DFT results

Crystal, Space group, Theory, Remark, Energy relative to the composition-weighted average of KRbSn2O3 and KRbSn2S3 in their R-3m forms [meV per atom]
KRbSn2S2O, C2/m, r²SCAN, doubtful: the cell and its end members may not have kept one structure, -4.018